Formula	Space group	Case	Method	Remark	Relative energy vs. P4/mmm ordering [meV/atom]
Ag2 Al1 La1 Pb1	I4mm	I4mm order with 100% unlike pairs	N12	doubtful: it includes the strain energy of another functional's geometry	-16.12